formula; case; functional; remark; result
W(110) (clean surface); "reaction [C6H6N]* + HfCl4 → Cl* + [C6H6N]HfCl3* at a full inhibitor layer of aniline (bound by aniline → C6H6N* + ½ H2; 2.7 per nm²), supercell area 1.48 nm², p_gas = 10 Pa"; transition-state theory on r2SCAN+rVV10; "not checked against measurements; from a constrained structure, not a true saddle; with estimated vibrations"; "log10 of the rate constant of the reverse reaction in s⁻¹ at 250 °C 8.0; log10 of the gross forward rate per site in s⁻¹ at 250 °C, not corrected for the reverse reaction 4.1"
clean TiN(100); "reaction [C8H17O3P]H* + MoCl5 → [C8H17O3P]MoCl4* + HCl at a full inhibitor layer of octylphosphonic acid (bound by OctPO3H2 → PC8H18O3* + ½ H2; 5.0 per nm²), less one molecule per cell,, supercell area 1.78 nm², p_gas = 10 Pa"; transition-state theory on r2SCAN+rVV10; "not checked against measurements; an unconfirmed saddle; each molecule is taken to wait as the bound ion; with estimated vibrations"; "log10 of the rate constant of the reverse reaction in s⁻¹ at 400 °C 7.8; log10 of the reactive sticking probability at 400 °C -2.8"
amorphous HfO2 with 6.7 OH/nm²; "reaction [C2H5O]* + Hf(NEtMe)4 → NEtMe* + [C2H5O]Hf(NEtMe)3 (Hf(NEtMe)4 = tetrakis(ethylmethylamido)hafnium) at a full inhibitor layer of ethanol (bound by EtOH + OH* → C2H5O* + H2O; 5.9 per nm²), less one molecule per cell,, supercell area 1.19 nm², p_gas = 10 Pa"; transition-state theory on rev-vdW-DF2//r2SCAN+rVV10; "not checked against measurements; from a constrained structure, not a true saddle; one patch of a glass that a learned potential made; with estimated vibrations"; "log10 of the rate constant of the reverse reaction in s⁻¹ at 250 °C -3.3; log10 of the reactive sticking probability at 250 °C -22.3"
bare Ru(0001); "reaction Ru(EtCp)2 → C14H17Ru* + H* (by C-H scission; Ru(EtCp)2 = bis(ethylcyclopentadienyl)ruthenium) at a full inhibitor layer of pinacolborane (bound by HBpin → BC6H12O2* + ½ H2; 2.5 per nm²), less one molecule per cell,, 1.57 nm² cell, gas at 10 Pa"; transition-state theory on r2SCAN+rVV10; "not checked against measurements; a spectator ligand has slipped on or left its metal; an unconfirmed saddle; with estimated vibrations"; log10 of the rate constant of the reverse reaction in s⁻¹ at 250 °C 7.9
amorphous Al2O3 with 7.2 OH/nm²; "reaction O-H* + MoO2(acac)2 → O-MoO2(acac)* + Hacac (MoO2(acac)2 = bis(acetylacetonato)dioxomolybdenum) at a full inhibitor layer of acetic acid (bound by AcOH + OH* → C2H3O2* + H2O; 5.4 per nm²), supercell area 1.11 nm², p_gas = 10 Pa"; transition-state theory on ωB97M-V//r2SCAN+rVV10; "not checked against measurements; one patch of a glass that a learned potential made; the inhibitors move aside, over an unknown barrier; the reference layer relaxed to a lower form; the slab has a lower form; with estimated vibrations"; "log10 of the rate constant of the reverse reaction in s⁻¹ at 250 °C 3.3; log10 of the reactive sticking probability at 250 °C -25.2"
Cu(111) (clean surface); "reaction AlHMe2 → AlMe2* + H* (AlHMe2 = hydridodimethylaluminium) at a full inhibitor layer of aniline (bound by aniline → C6H6N* + ½ H2; 5.4 per nm²), supercell area 1.48 nm², p_gas = 10 Pa"; transition-state theory on optB88-vdW//r2SCAN+rVV10; "not checked against measurements; a lower path may exist; an inhibitor lifts off the surface, over an unknown barrier; from a constrained structure, not a true saddle; includes a rearrangement of the surface; other bonds change too; the inhibitors move aside, over an unknown barrier; the top may be a constrained point on the way into the layer; with estimated vibrations"; log10 of the rate constant of the reverse reaction in s⁻¹ at 250 °C 11.6
Mo(110) (clean surface); "reaction C2H5S* → C2H5* + S* at a full inhibitor layer of ethanethiol (bound by EtSH → C2H5S* + ½ H2; 5.9 per nm²), cell footprint 1.54 nm²"; transition-state theory on optB88-vdW//r2SCAN+rVV10; "r2SCAN+rVV10 missed its lab check on layers' densities and losses; the products may lie far above their lowest places; with estimated vibrations"; log10 of the rate constant of the reverse reaction in s⁻¹ at 250 °C 8.7